r2SCAN+rVV10 gives BaAgBiSe$_3$ (P2$_1$/m, no. 11) a distance to the convex hull of 8 meV/atom, a cohesive energy of 3.71 eV atom⁻¹, a ρ of 6.69 g/cm^3 and a ΔH$_f$ (incl. SOC) of -0.984 eV atom⁻¹.

r2SCAN gives CaAgAu2 (Pmmn) a ρ × λ (worst axis) of 17.0 ×10⁻¹⁶ Ω m².

r2SCAN predicts that Mn2Co2IrPdAl2 (P-4m2) has a formation energy per atom of -0.56 eV atom⁻¹.

GW (G0W0@HSE06) gives Ag$_2$HgGeTe$_2$Se$_2$ (C2, no. 5) a calculated direct band gap of 0.72 eV, a QP weight at the VBM of 0.74, a quasiparticle renormalization factor Z at the CBM of 0.75, a bandgap calculated with spin–orbit coupling (SOC) of 0.63 eV and a calculated E$_g$^dir (with SOC) of 0.63 eV.